C-doped BAs (F-43m, 3.12% of As sites substituted, 1.1×10²¹ cm⁻³), without spin-orbit coupling, periodic arrangement of neutral dopant atoms, undoped bulk r2SCAN cell dimensions by r2SCAN (remark: not checked against measurements) -> Fermi level position below the valence band maximum of the undoped host at the same hole concentration with a jellium background 0.390 eV
β-Si₃N₄ (0001) surface without adsorbates, N atom (bonded to 3 Si) of intact adsorbed trisilylamine, surface concentration Γ = 0.67 nm⁻² by PBEsol ΔSCF on r²SCAN+rVV10 geometries (remark: not checked against measurements; the surface is metastable, as it has a lower form; at best metastable, as a reacted form is lower) -> N 1s binding energy shift relative to N bonded to 3 Si in gas-phase SiH₃(NSi₂H₆) 0.47 eV
antipolar Pbca phase of Hf₀.₅Zr₀.₅O₂ with Mg substituted on 6.25% of the cation sites and 3.12% of the O sites vacant for charge compensation, -2% biaxial strain relative to the polar phase's (111) plane, lowest-energy orientation for this phase, one Hf₁₅Zr₁₅Mg₂O₆₂ SQS cell by PBEsol (remark: not checked against measurements) -> shortest edge length of the pseudo-cubic unit cell 4.969 Å, middle pseudocubic lattice parameter 5.049 Å, longest edge of the pseudocubic cell 5.174 Å
decomposition of SiHCl₃* to SiCl₃* + H* over silicon-terminated Mo₃Si(110) with preadsorbed fluorine (14.8 atoms/nm²), surface cell area 1.35 nm² by rev-vdW-DF2 (remark: this method missed its lab check on clean surfaces' barriers; the layer has a lower arrangement that the search missed; the surface itself rearranges; counts from the reactant's rearranged layer; the top may be too high, as its layer is in a higher form than the reactant's; may include a further rebuilding of the surface; the barrier may be too low, as DFT didn't follow the whole path; it binds differently on the clean surface; the clean surface's value is doubtful) -> change in apparent activation energy relative to the clean surface, both measured from the gas phase 1.61 eV
polar orthorhombic (Pca21) HfO2 with N on 1.56% of the anion sites and H on 1.56% of the anion sites, stress-free, Hf32O62NH cell by HSE06 (remark: not checked against measurements) -> a-axis lattice constant 5.241 Å, b-axis lattice constant 5.034 Å, lattice constant c 5.067 Å
polar orthorhombic (Pca21) Hf0.5Zr0.5O2 with Ce on 12.5% of the cation sites, clamped to the polar phase's (111) plane at 0% biaxial strain, in its own lowest orientation, one quasi-random Hf14Zr14Ce4O64 cell by r²SCAN+rVV10 (remark: not checked against measurements) -> relative energy with respect to the ferroelectric Pca2_1 film 0.0 meV per formula unit
clean (111) surface of aluminum, band of the Al-Cl stretch of Cl bonded to Al and Mo (mixed with the motion of the slab's own bonds; the lower in wavenumber of 2 such; 2 modes per cell) at the reacting site after the step MoCl4* → MoCl3* + Cl* (earlier: MoCl5 dissociates at its bond to Cl), cell area 1.1 nm² by r²SCAN+rVV10 (remark: not checked against measurements; the product may have lower forms) -> infrared intensity I⊥ (per cell, field perpendicular to the surface plane) 4.2 km/mol
amorphous In-Ga mixed oxide with a molar In-to-Ga ratio of 1:5, H atom (neighbours Ga at 1.56 Å (which has 3 O); nearest O at 2.35 and 2.43 Å) at an O vacancy holding one H (charge -1; as H on metal; the missing O was bonded to 1 In and 2 Ga; nearest metals Ga at 1.7 Å, In at 1.8 Å, Ga at 2.2 Å, Ga at 3.2 Å and Ga at 3.3 Å) by HSE06 on r²SCAN geometries (remark: such values missed their lab check, which had only other elements; a learned potential made the glass; metals trap two of the electrons, and in HSE06 such forms are almost never as stable as charge +1) -> ²H quadrupole coupling constant C_Q 0.072 MHz, quadrupolar asymmetry 0.12
amorphous In-Zn oxide (In:Zn = 1:2), Zn atom (bonded to 3 O at 1.89 to 1.93 Å), defect-free, quenched sample 7 by r²SCAN with semicore states (remark: such values missed their lab check; a learned potential made the glass) -> ⁶⁷Zn quadrupole coupling constant (C_Q) 53.4 MHz
(CH₃)₃CNH₂ on EtCp-precovered Rh(111) (1.9 EtCp/nm²), surface cell area 1.57 nm² by optB88-vdW//rev-vdW-DF2 (remark: the same calculation in rev-vdW-DF2 missed its lab check on clean surfaces; the clean surface's cell may differ in width) -> adsorption energy difference from the bare surface (positive if weaker) 0.21 eV
(0001) face of hexagonal-phase La₂O₃ after hydroxylation, with OH at an areal density of 10.0 nm⁻², adsorbed product of the step O-AlEt2* + H2O → O-AlEt(OH)* + C2H6 (earlier: AlEt3 monomer binds at O-H and loses Et as C2H6), surface concentration Γ = 0.83 nm⁻² by r²SCAN on r²SCAN+rVV10 geometries (remark: one of several forms of this termination; the surface is metastable, as it has a lower form; the product may have lower forms) -> ΔE_vac relative to the adsorbate-free surface 0.31 eV
(110) face of bare tantalum, ordered monolayer of the thiol C12H10S (R-SH → RS* + ½ H2, R = biphenyl-4-yl), 4.35 molecules per square nanometre, with 2 in the computational cell by rev-vdW-DF2 (remark: this kind of calculation missed its lab check; such changes were mostly too negative) -> coating-induced work function change -1.95 eV
Zr-site Zn in amorphous Cu₅₀Zr₅₀, mean of the per-site values by r2SCAN (remark: not checked against measurements; a learned potential made the glass; only 1 site gave a value) -> energy of substitution with Zn and Zr chemical potentials taken from the bulk elements 0.10 eV
4H-SiC, Mg-F pair (Mg_{Si}–Fᵢ), 4H polytype, charge 0, spin 1/2, on the quasi-cubic site of Si, about Cs symmetry, nucleus: Si with 4 C at 1.85 to 1.90 Å, 1.85 Å from the atom with the most spin, mean of 2 alike by HSE06 -> net spin within the atom's Voronoi cell -0.001 electrons, s-orbital spin population in the atom's PAW sphere -0.003 electrons, integrated p spin density inside the atomic PAW sphere -0.009 electrons, Nd↑ − Nd↓ in the atom's PAW sphere 0.008 electrons
wet-etch step in which aqueous F⁻ breaks the In-N bond of the InN cluster model In(OH)₂(H₂O)-NHIn(OH)₂(H₂O), pathway with the entering group first bound to the metal, at 1 M etchant with 3 more explicit waters by ωB97M-V/SMD//B3LYP-D4 (remark: this method missed its lab check; includes the metal's uptake of water; the metal may hold too few waters; forms with a further bridge, which can be much lower, were left out) -> Gibbs free energy of the reactant complex relative to the separated reactants at 25 °C -24.8 kJ mol⁻¹, Gibbs free energy of the first transition state (In-F bond formation) relative to the separated reactants at 25 °C 3.5 kJ mol⁻¹, Gibbs free energy of TS2 (In–N bond cleavage) relative to the separated reactants at 25 °C 28.5 kJ mol⁻¹, free energy of the product complex with respect to the isolated reactants at 25 °C -42.4 kJ mol⁻¹
SiH₃CH₃ on the Mo/Si-terminated (110) surface of tetragonal MoSi₂ by detailed balance with unit sticking on RPBE//rev-vdW-DF2 (remark: the same calculation in rev-vdW-DF2 missed its lab check on binding energies) -> common logarithm of the desorption rate coefficient k_des in s⁻¹ at 200 °C 10.3, common logarithm of the desorption rate coefficient k_des in s⁻¹ at 300 °C 11.3, common logarithm of the desorption rate coefficient k_des in s⁻¹ at 400 °C 12.0